| compound | symmetry | theory | RPBE adsorption energy of H [eV] |
|---|---|---|---|
| As2CaSn(10-14) surface | R-3m | RPBE | 0.00 |
| MgO12Ta4Zn | Cmmm | RPBE | 0.67 |